First-principles data

Within r²SCAN+U, tetragonal Ba2YFe3O8 [P4/mmm] is found to have an E_f of -2.6 eV atom⁻¹.

Within r²SCAN+rVV10, monoclinic Y6Ge2BiSe3 [C2/m] is found to have an E_f of -1.6 eV atom⁻¹.

tetragonal PaWO4 [I-4m2] was studied in r²SCAN+U, where its E_f equals -2.8 eV atom⁻¹.

hexagonal Tm2In [P6_3/mmc] was studied in r2SCAN, where its E_f equals -0.5 eV atom⁻¹.

hexagonal TiNbCAs [P6_3mc] was studied in r2SCAN, where its E_f equals -0.9 eV atom⁻¹.

Within r2SCAN, hexagonal V2Ni3Ge [P6_3/mmc] is found to have an E_f of -0.3 eV atom⁻¹.

Within r2SCAN, hexagonal Zr3Nb2Ir3 [P6_3/mcm] is found to have an E_f of -0.8 eV atom⁻¹.

Within r²SCAN+U, TlV(SO4)2 [P-3] is found to have an E_f of -1.8 eV atom⁻¹.

C7H6BNO3 [P21/c] was studied in r²SCAN+rVV10, where its E_f equals -0.4 eV atom⁻¹.

Within r²SCAN+rVV10, Tl2CrZr2Se6 [C2/m] is found to have an E_f of -1.1 eV atom⁻¹.

Within r2SCAN, orthorhombic La5Ir2Ag2 [Cmce] is found to have an E_f of -0.5 eV atom⁻¹.

Within r2SCAN, orthorhombic La6Ag5Ga [Immm] is found to have an E_f of -0.3 eV atom⁻¹.